First-principles data

[LAK on r2SCAN geometries] amorphous Ga-Zn mixed oxide with a molar Ga-to-Zn ratio of 5:1, Ga atom (bonded to 4 O; 3.54 Å from the defect) at an O vacancy holding one H (charge +1; as H on metal; the missing O was bonded to 3 Ga; nearest metals Ga at 1.7 Å, Ga at 1.8 Å, Ga at 2.2 Å, Ga at 3.5 Å and Ga at 3.5 Å) (remark: such values missed their lab check; a learned potential made the glass): ⁷¹Ga quadrupolar coupling constant C_Q = -18.8 MHz
[rev-vdW-DF2] Ru(EtCp)2 adsorbed on Ru(0001) precovered with 10.1 H per nm², periodic surface cell of 1.59 square nanometres (remark: this method missed its lab check on clean surfaces; the search may have missed a lower arrangement of the layer): adsorbate binding energy (negative = attractive) = -1.25 eV, ΔE_ads relative to the clean surface (positive = weaker adsorption) = 0.20 eV
[PBEsol on r2SCAN geometries] extra barium atom in organosilicate glass (SiCOH) in which every Si bears one methyl group, +2 charge state, Fermi level at the middle of the gap, averaged over supercells using the most stable site in each (remark: not checked against measurements; the glass is a bond-switching model): dissolution energy relative to bulk Ba = -0.85 eV, insertion energy relative to an isolated Ba atom = -2.97 eV
[ωB97M-V/SMD//B3LYP-D4 with 12 explicit outer waters] [TiO(H2O)5]2+ = [Ti(OH)3(H2O)3]+ + H+ (aqueous) (remark: this method missed its lab check; the method's mean absolute error on like measurements is 1.6 log units): −log Ka at 25 °C = -0.4, ΔrG° at 25 °C = -2.5 kJ/mol